First-principles data

## hexagonal LiVB4 (P6/mmm)
r2SCAN meta-GGA results
bulk modulus B: 146 GPa

## monoclinic Bi2FeCrO6 (bismuth iron chromium oxide) (Pc)
r²SCAN+U results
volume: 12.2 Å^3/atom

## cubic Mg2GeO4 (magnesium orthogermanate) (Fd-3m)
r2SCAN meta-GGA results
elastic shear modulus: 109 GPa
modulus of elasticity: 272 GPa
experimental value: shear modulus = 110 GPa (spinel, single crystal, 298 K)

## vacancy-ordered double perovskite rubidium hexaiodotellurate (P4/mnc)
r2SCAN meta-GGA results
E_form: -0.89 eV atom⁻¹

## monoclinic As4S4 (arsenic(II) sulfide) (C2/c)
r²SCAN+D4 results
E_form: -0.16 eV atom⁻¹
experimental value: formation enthalpy = -31 kJ/mol for AsS (β, 298.15 K)

## monoclinic RbLi2YF6 (P21/m)
r2SCAN meta-GGA results
calculated direct band gap: 8.28 eV

## trigonal Cr2N (dichromium nitride) (P-3m1)
DFT (PBEsol) results
largest site-resolved magnetic moment: 0.96 μB
net magnetization: 0.00 T
unsigned degree of spin polarisation at E_F: 0.0 %
magnetic energy difference ΔE = E_other − E_FM (lowest-energy other order): -8 meV per magnetic atom

## trigonal Cs2PuCl6 (dicesium plutonium hexachloride) (P-3m1)
r²SCAN+rVV10 results
net spin moment: 0.44 Bohr magnetons per atom

## trigonal Cs2Li4IrO6 (P-3m1)
r2SCAN meta-GGA results
E_form: -1.52 eV atom⁻¹

## Co2O(PO4) (C2/c)
r²SCAN+rVV10 results
ρ: 4.48 g/cm3
atomisation energy per atom: 5.28 eV atom⁻¹

## Ta4Re3Pt (Im-3m)
DFT (PBE) results
calculated band gap: 0.00 eV

## α-BaCu2S2
an optimally tuned hybrid (PBE-based) results
tuned fraction of short-range exact exchange: 26.3 %
spread of the Wannier function used for tuning: 0.69 Å²

## V2RuRh (Pmmm)
r2SCAN meta-GGA results
volume: 13.5 Å^3/atom

## orthorhombic ScCoSn (Pnma), nonmagnetic calculation
r2SCAN meta-GGA results
ρ: 6.85 g/cm3
atomisation energy per atom: 4.41 eV atom⁻¹
D(E_F): 0.30 per eV per atom

## monoclinic Pb2PtBr6 (P21/c)
r²SCAN+rVV10 results
net spin moment: 0.00 Bohr magnetons per atom

## cubic MgMoBe4 (F-43m)
r2SCAN meta-GGA results
volume: 10.8 Å^3/atom